Formula; Symmetry; Method; Result
Al5As3Se3(010) slab; Cm, monoclinic; r2SCAN+rVV10; surface energy per unit area 0.74 J m⁻²
ZrFeCo; Imma; DFT-r2SCAN; "mass per unit volume 7.89 g/cc; decomposition energy (negative if stable) 47 meV per atom; E_coh 5.24 eV/atom; electronic density of states at the Fermi level N(EF) 0.73 per eV per atom"
Mg31Zn8GeO40; P4/m, tetragonal; DFT-r2SCAN; atomic volume 9.5 Å³ per atom
Pt15TcS16; C2/m, monoclinic; r2SCANh; ΔHf -0.52 eV/atom